Calculated properties

[RPBE] Al substituting for Ru at the asymmetric 35.4° grain boundary (1 -4 1)/(-11 -4 5) (Σ27) in CsCl-type RuAl, lowest arrangement found, 1.77 antisite atoms per nm² (remark: not checked against measurements): segregation energy from a substitutional site in bulk RuAl (negative if bound) (mean per antisite atom) = -1.16 eV